Simulation summary

Q: What does DFT (LDA) give for PbTiO3 with the perovskite structure ((001) film at 0% biaxial strain, space group Amm2, pseudocubic axes a ≤ b, single domain at 0 K and fixed strain) (remark: the same calculation in r2SCAN+rVV10 missed its lab check; a very soft mode makes the permittivity uncertain normal to the film; functionals disagree over twofold along one direction; the cell is polar, so this may be a frozen ferroelectric's response)?
A: The Tr(ε_static)/3 is 660, the total (electronic + ionic) out-of-plane dielectric constant is 1350, the static dielectric tensor component εaa is 321, the static dielectric constant along b is 321 and the static permittivity parallel to the c axis is 1350.

Q: What does r2SCAN+rVV10 give for Ge-doped polar orthorhombic Hf0.5Zr0.5O2 (Pca2₁) with Ge on 6.25% of cation sites ((111) film with εxx = εyy = +1% in the film plane, one Hf15Zr15Ge2O64 SQS supercell, homogeneous reversal via space group Pbcm, O atoms traversing the cation planes)?
A: The V‡ per cation site is 33.11 Å^3 and the theoretical band gap Eg (at the transition state) is 4.07 eV.

Q: What does HSE06-D3(BJ)//r2SCAN+rVV10 give for the etch step (*Si)2SiCl2 + HCl(g) → (*Si)SiCl3 + *SiH (HCl breaking the Si-Si back bond; once the site has reacted with 1 Cl2) on Si(100)-(2×1), with one Cl on each dimer atom (1.18 nm² cell) (remark: r2SCAN+rVV10 missed its lab check on barriers; includes the strain of a crowded layer)?
A: The barrier height measured from the adsorbed state is 1.63 eV, the energy of the TS referenced to the separated reactants is 1.45 eV, the barrier height for the reverse reaction is 2.54 eV and the maximum energy climb along the reaction path, from any state to a later one is 1.63 eV.

Task: estimate the scalar-relativistic PBE0 result for an isolated neutral S–Cd atom pair (lowest-lying state found, measured from the free-atom dissociation limit) (remark: not checked against measurements).
Answer: energy relative to the separated atoms at R = 2 Å -0.521 eV and energy relative to the separated atoms at R = 2.2 Å -1.079 eV

Q: What does DFT-r2SCAN give for aluminum-site bismuth in alpha-Al2O3 (#167) (zero net charge)?
A: The bismuth–oxygen distance for the 3 closest oxygen neighbors is 2.14 Å, the k_stretch(Bi–O) for the 3 nearest O atoms is 12.8 eV/Å², the distance from Bi to each of its 4th through 6th closest O neighbors is 2.34 Å and the bond-stretching force constant k between Bi and its 4th through 6th closest O atoms is 3.5 eV/Å².

Task: estimate the RPBE ΔSCF on r2SCAN+rVV10 geometries result for an N atom (bonded to 2 C and Sn, and to Si of the surface; N-C 1.48 to 1.49 Å, N-Sn 2.33 Å, N-surface Si 1.94 Å) of intact adsorbed Sn(NMe2)4 on pristine CoSi2(111) terminated by a complete Si–Co–Si triple layer (surface coverage 0.91 nm⁻²) (remark: its lab check passed, but had no case like this; partly dissociated, with a bond stretched by over 18%; at best metastable, as a reacted form is lower).
Answer: binding energy of the N 1s photoemission line (zero at the Fermi level, calibrated using one measured line) 399.18 eV

Q: What does r2SCAN+rVV10 give for a surface Co atom (bonded to 9 Co, and to 2 Si of the adsorbate; 0.1 Å above the adsorbate-free surface's top heavy atom) beside reacted Si2Cl6 (split into Cl3Si2 (on Co) and 3 × Cl (on Co)) on bare Co(0001) surface (surface coverage 1.19 nm⁻²) (remark: other products may be lower)?
A: The length of the shortest cobalt–cobalt bond is 2.41 Å, the upper end of the Co–Co bond-length range is 2.52 Å, the distance from Co to the nearest Si atom of the adsorbate is 2.21 Å and the length of the longest cobalt–silicon bond to the adsorbed species is 2.23 Å.

Q: What does r2SCAN-D4//ωB97X-D3(BJ) give for the gas-phase electron-impact dissociative ionization HfH3Cl + e⁻ → H⁺ + HfH2Cl + 2e⁻ (remark: not checked against measurements)?
A: The thermochemical threshold at 0 K is 16.86 eV.

Task: estimate the DFT-HSE06 result for a boron self-interstitial in cubic BN (#216) (charge +2, spin 1/2, about C3v symmetry, nucleus: N with 4 B at 1.50 to 1.59 Å, 2.49 Å from the atom with the most spin, mean of 3 alike) (remark: this charge is never the stable one).
Answer: ¹⁴N A-tensor eigenvalue of smallest magnitude 8.08 MHz, intermediate-magnitude principal value of the ¹⁴N hyperfine tensor 8.18 MHz, largest-magnitude principal value of the ¹⁴N hyperfine tensor 12.1 MHz and part of the ¹⁴N hyperfine constant a_iso due to core-electron spin polarization -0.84 MHz

Task: estimate the r2SCAN+rVV10//rev-vdW-DF2 result for Hf(NH3)Br4 adsorbed on the Hf/N termination of HfN(100) (remark: the same calculation in rev-vdW-DF2 missed its lab check; the program warned about an electronic state).
Answer: formation energy referenced to solid Hf and gas-phase HBr, NH3 and H2 -12.24 eV

Q: What does r2SCAN+rVV10 give for a gain peak (mostly the antisymmetric N-H stretch of weakly hydrogen-bonded NH2 bonded to Si) in the infrared difference spectrum (after less before, reacting groups only, field normal to the surface, 20 cm-1 line width) of the step N-H* + SiMe2(NMe2)2 → N-SiMe(NMe2)2* + CH4 on β-Si3N4(0001) with 6.0 NH2 and 6.0 NH per nm² (1.5 nm² cell) (remark: such values missed their lab check in r2SCAN+rVV10; the product may have lower forms)?
A: The ω_harm is 3582 cm⁻¹.

Q: What does DFT-HSE06 give for Cu on Ga's site in wurtzite GaN (P63mc) (charge -1, 1 unpaired electron)?
A: The distance between Cu and its nearest N neighbour is 1.95 Å, the bond-stretching force constant k between Cu and its nearest N neighbor is 7.3 eV/Å², the distance from Cu to each of its 2nd to 4th closest N neighbours is 2.04 Å and the bond-stretching force constant between copper and each of its 2nd to 4th closest nitrogen atoms is 3.2 eV/Å².

Task: estimate the RPBE ΔSCF on r2SCAN+rVV10 geometries result for a surface Al atom (bonded to 6 Ni and 4 Al, and to O of the adsorbate; 0.1 Å above the adsorbate-free surface's top heavy atom; one of 2 alike) beside reacted CO2 (split into O (on Al and Ni) and CO (on Ni)) on clean NiAl(110) surface (surface coverage 1.08 nm⁻²) (remark: its lab check passed, but had no case like this; its calibration, in a metal, may not carry over; other products may be lower).
Answer: binding energy of the Al 2p3/2 photoemission line (zero at the Fermi level, calibrated using one measured line) 72.87 eV

Q: What does rev-vdW-DF2 give for the reaction CH2CHCHCO* + O* → CHCHCHCO* + OH* on the Ru(0001) surface (remark: not checked against measurements)?
A: The ΔE of reaction with adsorbates at infinite separation is 0.35 eV.

Q: What does RPBE//r2SCAN+rVV10 give for the removal of one surface atom as H2O(g) on rearranged form of fluorinated rutile TiO2(110), with terminal F and bridging F, after adsorbing 5.2 HF per nm² (1.15 nm² cell) (remark: not checked against measurements; a rebuilt layer, which a real surface needn't reach; an upper bound; sensitive to the slab's thickness)?
A: The energy required for removal at the least strongly held site found, any ligands being taken from the surface is 0.49 eV.

Q: What does DFT-r2SCAN give for F solute atom in the Σ9 (221)/[1-10] symmetric tilt GB of face-centred cubic Rh (solute replacing Rh at 1.2 Å from the GB plane, coverage of 1 atom per 0.87 nm²) (remark: this method missed its lab check)?
A: The energy of the segregated solute minus that of the solute on a substitutional site in bulk Rh is -0.76 eV.

Q: What does r2SCAN-D4/SMD//B3LYP-D4 give for the aqueous cleavage of the Ti-O bond of Ti(OH)3-OSi(OH)3 (a cluster model of a silicate of Ti) by F⁻ (3 further explicit waters, etchant at 1 mol/L, a path on which the metal first binds the new group) (remark: this method missed its lab check; the change with temperature is unreliable; the metal has fewer neighbors than in many solids, so may react far more easily than its film; the metal may hold too few waters; ωB97M-V's barriers on metals are below measured ones; forms with a further bridge, which can be much lower, were left out)?
A: The log10 of the Eyring rate constant per bond (s⁻¹) at 80 °C and 1 M etchant is 7.0.

Q: What does DFT-r2SCAN give for polar orthorhombic (Pca21) HfO2 with Y on 12.5% of the cation sites and compensating vacancies on 3.12% of the O sites ((111) film at 0% biaxial strain, one quasi-random Hf28Y4O62 cell, single domain, axis 1 the long one and 3 along the polarization as counted from fluorite) (remark: not checked against measurements)?
A: The elastic constant C11 is 339 GPa, the elastic constant C22 is 384 GPa, the elastic constant C33 is 389 GPa, the elastic constant C23 is 130 GPa, the elastic constant C13 is 109 GPa and the elastic constant C12 is 139 GPa.

Task: estimate the PBEsol on r2SCAN+rVV10 geometries result for anatase-type TiO2 ((001) film strained 50% of the way to the lattice of SrVO3, space group I41/amd, the ideal anatase cell's axes a ≤ b) (remark: not checked against measurements).
Answer: mean Born effective charge Z*aa of Ti 6.55 e, average Ti Born charge Z* parallel to b 6.55 e, average c-axis Born charge of titanium 5.78 e, mean Born effective charge Z*aa of O -3.27 e, average O Born charge Z* parallel to b -3.27 e and average c-axis Born charge of oxygen -2.89 e

Q: What does ωB97M-V//ωB97X-D3(BJ) give for gaseous IrFCl (name: chlorofluoroiridium) (remark: the doublet is spin-contaminated, so the true gap may differ much)?
A: The change in electronic energy from quartet to doublet is 0.49 eV.

Q: What does PBE0-D3(BJ)/SMD//B3LYP-D4 give for the Si-O bond-breaking step in wet etching of SiO2 (modeled by the SiF3-OSiF3 cluster) by liquid water (associative mechanism in pure water, 3 extra explicit H2O, alternative to the lowest-energy path found) (remark: this method missed its lab check; rough, as a constrained structure stands in for a saddle)?
A: The ΔG‡ at 25 °C (maximum rise in G from the reactants or any prior minimum) is 32.6 kJ/mol.

Q: What does r2SCAN+rVV10 give for a Ti monomer on W(110) (remark: this method missed its lab check on metal adatoms)?
A: The Ead, free-atom reference (negative for exothermic adsorption) is -5.210 eV.

Q: What does DFT-r2SCAN give for the fcc Ir Σ3(112)[1-10] symmetric tilt GB with Al solute (sitting substitutionally on Ir positions, solute excess counted as 1.38 solute atoms per nm²)?
A: The shortest aluminum-iridium distance is 2.59 Å, the aluminum solute charge by Bader partitioning is 2.30 e and the dilation normal to the GB plane relative to the clean GB is -0.02 Å.

Q: What does HISS give for N-decorated O vacancy near the interface of amorphous HfO2 on amorphous InGa3Zn2O8 (2.0 Å into the a-HfO2 from interface 1) (remark: one site in one model; includes a wider rearrangement of the stack; a lower structure may be missing; not checked against measurements)?
A: The N binding energy at fixed charge state q = +2 (free-atom reference, positive = bound) is 1.02 eV, the energy required to remove the N atom to a free atom, with the Fermi level at the VBM of amorphous InGa3Zn2O8 is 8.52 eV, the energy required to remove the N atom to a free atom, with the Fermi level at midgap of amorphous InGa3Zn2O8 is 4.71 eV and the E_bind of N (isolated-atom reference, positive = stable against loss of the atom), EF at the amorphous InGa3Zn2O8 CBM is 3.22 eV.

Task: estimate the DFT-HSE06 result for w-Al0.75Sc0.25N with Mg at 12.5% of the metal sites and charge-balancing vacancies at 4.17% of the N sites (zero stress, single Al30Sc12Mg6N46 SQS, monodomain state) (remark: not checked against measurements).
Answer: piezoelectric tensor element e33 2.54 C m⁻², piezoelectric tensor element e31 -0.63 C m⁻², piezoelectric tensor element e15 -0.22 C m⁻² and e31,f -2.21 C m⁻²

Q: What does ωB97X-D3(BJ) give for gaseous SiMe2(NHMe) (name: dimethyl(methylamido)silicon)?
A: The charge on the Si atom from Hirshfeld population analysis (HPA) is 0.26 e, the sum of Hirshfeld atomic charges within each CH3 ligand is -0.09 e, the Hirshfeld charge on the methylamido ligand is -0.09 e, the Si Hirshfeld spin population is 0.69, the Hirshfeld spin population on each methyl ligand is 0.09 and the Hirshfeld spin population on the methylamido ligand is 0.14.

Q: What does LAK on r2SCAN geometries give for an O atom (bonded to 2 In, 1 Ga and 1 Zn at 1.91 to 2.55 Å) in low-density non-crystalline InGaZnO4 (mass density 5.53 g/cm³) (no defects, quench #1) (remark: such values missed their lab check; a learned potential made the glass)?
A: The ¹⁷O NMR quadrupolar coupling parameter C_Q is 2.62 MHz.

Q: What does r2SCAN+SOC + Boltzmann transport with a constant mean free path give for orthorhombic Lu3Ni2Ge3 (#63) (r2SCAN-relaxed structure, a < b < c) (remark: the same calculation in r2SCAN missed its lab check; so anisotropic that a polycrystal's value can lie far from the mean)?
A: The normal Hall coefficient at 295 K (low field along a, negative for n-type conduction) is -3.16 ×10⁻¹⁰ m³/C, the ordinary low-field Hall coefficient RH for B ∥ b at 295 K (negative for electrons) is 8.83 ×10⁻¹⁰ m³/C, the 295 K low-field ordinary Hall coefficient (B along c, electrons negative, holes positive) is 9.63 ×10⁻¹⁰ m³/C and the ordinary Hall effect (OHE) coefficient averaged over orientations at 295 K (weak field, negative for electrons) is 5.10 ×10⁻¹⁰ m³/C.

Q: What does r2SCAN+rVV10 give for a slab model of the orthorhombic Pca21 ZrO2 (111) surface (free-standing, 5 cation layers) (polar axis: c, adsorbed H2O: 4 per face, cell area: 46 Å²) (remark: not checked against measurements; some molecules are loosely bound and turn easily; sensitive to the arrangement of H; the k-mesh can miss a band edge)?
A: The electron affinity (EA) based on the bulk conduction band edge, on the face with positive polarisation charge is 0.80 eV and the electron affinity E_vac − EC (bulk EC, surface with negative bound polarization charge) is 3.88 eV.

Q: What does PBEsol ΔSCF on r2SCAN+rVV10 geometries give for a C atom (in C9H24HfN3; bonded to 3 H and C; one of 3 alike) of the adsorbed product of the step O-H* + Hf(NEtMe)4 → O-Hf(NEtMe)3* + HNEtMe on am-SiO2 with a surface OH concentration of 4.1 per nm² (surface coverage 0.69 nm⁻²) (remark: its lab check passed, but had no case like this; one small patch, and a learned potential made the glass; the surface is metastable, as it has a lower form; the product may have lower forms)?
A: The C 1s binding energy (referenced to the vacuum level of the adsorbate-free surface, calibrated to one measured line) is 290.22 eV.

Q: What does scalar-relativistic r2SCAN give for an isolated neutral Ni–Bi atom pair (lowest-lying state found, measured from the free-atom dissociation limit) (remark: not checked against measurements)?
A: The energy relative to the separated atoms at R = 0.35 Å is 8185.1 eV, the energy relative to the separated atoms at R = 0.4 Å is 5618.2 eV, the energy relative to the separated atoms at R = 0.45 Å is 3981.7 eV, the energy relative to the separated atoms at R = 0.5 Å is 2867.0 eV, the energy relative to the separated atoms at R = 0.6 Å is 1517.7 eV and the energy relative to the separated atoms at R = 0.7 Å is 849.1 eV.

Q: What does HISS give for a near-interfacial (V_O + N) defect in the a-Al2O3/bixbyite In2O3(001) heterostructure (2.4 Å inside the bixbyite In2O3 layer, measured from interface 1) (remark: one site in one model; not checked against measurements)?
A: The N binding energy at fixed charge state q = +2 (free-atom reference, positive = bound) is 1.23 eV, the N binding energy at fixed charge state q = +1 (free-atom reference, positive = bound) is 2.41 eV, the N binding energy at fixed charge state q = 0 (free-atom reference, positive = bound) is 4.00 eV, the binding energy with respect to free atomic nitrogen (positive if bound) for EF at the valence band edge of bixbyite-type In2O3 is 3.31 eV, the E_bind(N) (isolated-atom reference, exothermic positive, EF at midgap of bixbyite In2O3) is 1.53 eV and the energy cost of removing the bound N as a free atom with EF at the conduction band edge of bixbyite-phase In2O3 is 5.05 eV.